First-principles data

| formula | symmetry | case | theory | remark | result |
|---|---|---|---|---|---|
| FeSbCl | Pmn2_1, No. 31 | on the lattice of FeBiCl | r²SCAN | - | near-Fermi-level density of states (DOS, window half-width ≈ 0.2 eV) 0.500 states/eV per atom; spin polarization around the Fermi energy 14.50 %; maximum local spin moment 3.038 μB |
| NbCrN2 | R-3m, No. 166 | at 20 GPa | PBE | - | near-Fermi-level density of states (DOS, window half-width ≈ 0.2 eV) 0.466 states/eV per atom; mean carrier speed at the Fermi energy 5.331 10⁵ m/s; spin polarization around the Fermi energy -10.73 %; maximum local spin moment 1.860 μB |
| silver (Ag) | C2/m, No. 12 | +1.2% biaxial strain in the (001) plane | LDA | - | near-Fermi-level density of states (DOS, window half-width ≈ 0.2 eV) 0.256 states/eV per atom; mean carrier speed at the Fermi energy 14.41 10⁵ m/s; elastic strain energy 1.566 meV/atom; avg. in-plane stress (+ = tension) 1.145 GPa |
| VPdGeSi | Pm, No. 6 | - | r²SCAN | - | near-Fermi-level density of states (DOS, window half-width ≈ 0.2 eV) 0.555 states/eV per atom |
| Ti2FeS4 | C2/m, No. 12 | +3% biaxial strain in the (001) plane | AM05 | doubtful: the average over energy may be far from the value at the Fermi level itself, and can even change the other way | near-Fermi-level density of states (DOS, window half-width ≈ 0.2 eV) 0.566 states/eV per atom |
| ordered NiS0.5Se0.5 | P-6m2, No. 187 | - | PBE+SOC | - | near-Fermi-level density of states (DOS, window half-width ≈ 0.2 eV) 0.625 states/eV per atom; mean carrier speed at the Fermi energy 3.758 10⁵ m/s |
| WMoN2 | P-3m1 | -0.5% biaxial strain in the (0001) plane | rSCAN | - | near-Fermi-level density of states (DOS, window half-width ≈ 0.2 eV) 0.423 states/eV per atom; mean carrier speed at the Fermi energy 7.637 10⁵ m/s |
| VTaN2 | P3m1, No. 156 | at 4.5 GPa | PW91 | - | near-Fermi-level density of states (DOS, window half-width ≈ 0.2 eV) 0.395 states/eV per atom; mean carrier speed at the Fermi energy 2.627 10⁵ m/s |
| Pb2Si3C3Sn2 | R3m | - | r²SCAN | - | near-Fermi-level density of states (DOS, window half-width ≈ 0.2 eV) 0.206 states/eV per atom |
| Mo2WNb2 | R-3m, No. 166 | -3% biaxial strain in the (0001) plane | LAK | - | near-Fermi-level density of states (DOS, window half-width ≈ 0.2 eV) 0.473 states/eV per atom |
| Ni3Mn3SbP2 | P-6, No. 174 | - | r2SCAN+rVV10 | - | near-Fermi-level density of states (DOS, window half-width ≈ 0.2 eV) 0.572 states/eV per atom; spin polarization around the Fermi energy -15.89 %; maximum local spin moment 3.358 μB |
| NiPdPt2Ge4 | Pm, No. 6 | at 1.5 GPa | optB88-vdW | - | near-Fermi-level density of states (DOS, window half-width ≈ 0.2 eV) 0.309 states/eV per atom |
| NbTiS4 | P-6m2 | - | rVV10 | - | near-Fermi-level density of states (DOS, window half-width ≈ 0.2 eV) 0.590 states/eV per atom |
| rhodium diselenide (RhSe2) | P-3m1, No. 164 | - | optB86b-vdW | - | near-Fermi-level density of states (DOS, window half-width ≈ 0.2 eV) 0.602 states/eV per atom; mean carrier speed at the Fermi energy 5.335 10⁵ m/s |
| Ti3WSi4 | Pmm2, No. 25 | -1.5% uniaxial strain along [001] | SCAN | doubtful: the average over energy may be far from the value at the Fermi level itself, and can even change the other way | near-Fermi-level density of states (DOS, window half-width ≈ 0.2 eV) 0.433 states/eV per atom |
| Hf2TiMoSi4 | Pmmm | at 12 GPa | PBE | - | near-Fermi-level density of states (DOS, window half-width ≈ 0.2 eV) 0.613 states/eV per atom |
| Ir4TiNb | F-43m, No. 216 | - | revPBE | - | near-Fermi-level density of states (DOS, window half-width ≈ 0.2 eV) 1.322 states/eV per atom |
| Mo3ZrC2N2 | P-3m1, No. 164 | +3% biaxial strain in the (11-20) plane, other dimensions held | r²SCAN | - | near-Fermi-level density of states (DOS, window half-width ≈ 0.2 eV) 0.407 states/eV per atom; elastic strain energy 42.87 meV/atom; avg. in-plane stress (+ = tension) 19.52 GPa |
| Ni3In2Bi2 | C2/m | +1.2% biaxial strain in the (010) plane | PBEsol | - | near-Fermi-level density of states (DOS, window half-width ≈ 0.2 eV) 0.484 states/eV per atom; elastic strain energy 1.405 meV/atom; avg. in-plane stress (+ = tension) 1.013 GPa |
| Ru2WN3 | P-6m2, No. 187 | - | PBE | - | near-Fermi-level density of states (DOS, window half-width ≈ 0.2 eV) 0.712 states/eV per atom |
| AlCu2Zr | Fm-3m, No. 225 | on the lattice of ZrCu2Cd | PBE | - | near-Fermi-level density of states (DOS, window half-width ≈ 0.2 eV) 0.348 states/eV per atom; mean carrier speed at the Fermi energy 6.709 10⁵ m/s; G_VRH 35.18 GPa; Hill Young's modulus E_H 93.35 GPa; c11 120.6 GPa; c12 74.32 GPa |
| Pd3Au | Pm-3m | on the lattice of Cu3Au | LDA | doubtful | near-Fermi-level density of states (DOS, window half-width ≈ 0.2 eV) 1.027 states/eV per atom |
| purple plague (AuAl2) | Fm-3m, No. 225 | - | PBEsol | - | near-Fermi-level density of states (DOS, window half-width ≈ 0.2 eV) 0.307 states/eV per atom; mean carrier speed at the Fermi energy 10.87 10⁵ m/s |
| MoTi3Si4 | Pmmm, No. 47 | -2.25% biaxial strain in the (010) plane, other dimensions held | r²SCAN | - | near-Fermi-level density of states (DOS, window half-width ≈ 0.2 eV) 0.525 states/eV per atom; elastic strain energy 20.87 meV/atom; avg. in-plane stress (+ = tension) -10.94 GPa |